Calculated properties

Within HSE06@PBE, neutral P on the Al site in zinc-blende AlP (space group F-43m, no. 216) (54-atom cell) is found to have a calculated widest gap near the Fermi level of 0.974 eV and a calculated gap between filled and empty levels of 0.473 eV. When undoped AlP (F-43m) is measured, the band gap is 2.52 eV.